Computed values

Formula & Symmetry & Theory & ΔE_f [eV atom⁻¹] \\
\hline
CsScTe2 & R-3m & r²SCAN & -1.47 \\